Computed values

According to r²SCAN+SOC, Ga substituting for Sn (site 1 of 3) in Sn3Ge13 (Cm) (1 in 6) (remark: doubtful: it includes the strain energy of another functional's geometry) has a ΔE_sub of -0.2 eV.

According to r²SCAN, niobium-site tantalum (site 2 of 2) in triclinic BiNbO4 (P-1) (1/4 substitution) has a ΔE_sub of -0.7 eV.

According to PET-OMat-S (machine-learned potential), gallium-site lead (site 1 of 3) in triclinic Ga5Al2Sb7 (P1) (1/10 substitution) has a ΔE_sub of 1.0 eV.

According to HSE06+D3(BJ), molybdenum-site rhenium (site 4 of 4) in trigonal ordered MoS1.75Te0.25 (P3m1) (1/12 substitution) (remark: doubtful: it includes the strain energy of another functional's geometry) has a ΔE_sub of 1.4 eV.

According to PET-OMAD-S (machine-learned potential), Nb substituting for Ti in TiIrZn2 (F-43m) (1 in 8) has a ΔE_sub of 0.6 eV.

According to optPBE-vdW, bismuth-site chromium in monoclinic Ba2BiTaO6 (1/4 substitution) (remark: doubtful: it includes the strain energy of another functional's geometry) has a ΔE_sub of -1.3 eV.

According to r²SCAN, gold-site platinum (next to 3 Au) in orthorhombic La2Au3Cu (Pmm2) (1/12 substitution) has a ΔE_sub of -0.4 eV.

At the MACE-MPA-0 (machine-learned potential) level, Hg substituting for Ga in Co3GaAl2 (P4/mmm) (1 in 4) shows a ΔE_sub of 2.5 eV.

At the MACE-MPA-0 (machine-learned potential) level, oxygen-site sulfur in rhombohedral Sr2MgRhO6 (R-3) (1/18 substitution) (remark: not the ground state) shows a ΔE_sub of 2.5 eV.

At the r²SCAN level, oxygen-site chlorine in hexagonal ScO (P6_3/mmc) (1/18 substitution) shows a ΔE_sub of 5.5 eV.

According to PET-MAD-S 1.6 (machine-learned potential), Pt substituting for Au (next to 6 Au, 6 La and 2 Sr) in SrLa5Au6 (C2/m) (1 in 18) has a ΔE_sub of -0.7 eV.

At the GGA-PBEsol level, platinum-site molybdenum in L12 PtCu3 (1/8 substitution) shows a ΔE_sub of 2.3 eV.

At the r²SCAN level, Cd substituting for Si in alpha-quartz SiO2 (P3221) (1 in 18) shows a ΔE_sub of 11.4 eV.

At the rMS-RPBEl level, Ge substituting for Sn in ZnIn2SnO6 (R3) (1 in 7) (remark: doubtful: it includes the strain energy of another functional's geometry) shows a ΔE_sub of 0.1 eV.

According to r²SCAN, oxygen-site selenium in hexagonal Zr3O (P6_322) (1/6 substitution) has a ΔE_sub of 4.4 eV.

At the SOGGA level, As substituting for Te (next to 1 Hg and 3 Mg) in MgHg3SeTe3 (R3m) (1 in 12) shows a ΔE_sub of 1.3 eV.